With rVV10, we obtain for C4H6N4O3S2 (P-1) (-1.5% biaxial strain in the (100) plane, other dimensions held) a mean electron mass of 2.71 electron masses.
With PBEsol, we obtain for UIr6Ge6 (P6/mmm) (remark: not the ground state) an energy of formation of -0.2 eV per atom.